Computed values

FePtNi in Imm2, No. 44 by EAM (force field) -> B0 193 GPa
MgSn₅O₆ in Cm, No. 8, at 9 GPa by HSE06@PBE -> theoretical Eg 0.4 eV
Ruddlesden–Popper K₂NiF₄ by LDA -> largest atomic spin magnetic moment 1.671 μB [experimental value: ordered moment = 2 μB (K2NiF4 type, for Ni)]
Ni₃Ag₃In₂ in Pm, No. 6 by GGA-PBE -> atomic volume 16 A^3/atom
SrGe₆N₈ in Imm2, No. 44 by HSE06@PBE -> theoretical Eg 4.2 eV
La₂FeSiO₆ in P-1, No. 2 by PW91 (remark: not the ground state) -> theoretical Eg 0.2 eV
Al₅YN₆ in P4/mmm, No. 123 by LDA -> heat of formation -1.5 eV/atom
Cs2ZnBr4 in Pnma, +1.5% uniaxial strain along [010] by PET-MAD-S 1.6 (machine-learned potential) -> total energy per atom referenced to zero strain 0.492 meV per atom, σ (uniaxial, tension positive) 0.264 GPa
ordered Sc₀.₅In₀.₅N in Pna2₁, No. 33 by PET-OMAD-S (machine-learned potential) -> heat of formation -0.9 eV/atom
ordered Cd₀.₇₅Zn₀.₂₅S₀.₅Se₀.₅ in Pm, No. 6, +1.5% uniaxial strain along [010] by r²SCAN -> directionally averaged hole effective mass (harmonic mean) 0.339 m₀
ordered Rb₃Ga₀.₅Al₀.₅O₃ in Cm, No. 8, -3.6% biaxial strain in the (001) plane, other dimensions held by GGA-PBE -> average nearest-neighbour interatomic distance 2.213 Å, min. O–1NN distance 1.770 Å, maximum first-shell O–neighbour separation r_max 1.954 Å
K₃Cl₂Br in P-3m1, No. 164 by PBE0@PBE -> theoretical Eg 6.5 eV
zinc-blende InN, +1.5% uniaxial strain along [110] by GGA-PBE -> lowest zone-center optical phonon frequency (negative if imaginary) 427.4 1/cm
maricite NaMnPO₄, -1.5% biaxial strain in the (100) plane, other dimensions held by GGA-PBEsol (remark: not the ground state; doubtful) -> directionally averaged hole effective mass (harmonic mean) 4.846 m₀
Sr₂AlNbO₆ in P4/mmm, No. 123, -2% biaxial strain in the (100) plane by LDA -> electron effective mass m* 0.39 m₀
ordered Ba₀.₅Ca₀.₅ZrO₃ in P4/mmm, No. 123 by GGA-PBE -> heat of formation -3.2 eV/atom